DFT results

* ZrGeTe₃ (space group R-3): r2SCAN+rVV10 formation energy from the elements -0.5 eV atom⁻¹
* NdCuO2 (space group P63/mmc): DFT-r2SCAN formation energy from the elements -2.5 eV atom⁻¹
* PrPd2In (space group P63/mmc): DFT-r2SCAN formation energy from the elements -0.8 eV atom⁻¹
* Pd₈Zr₄Lu₃ (space group I4/mmm): DFT-r2SCAN formation energy from the elements -0.8 eV atom⁻¹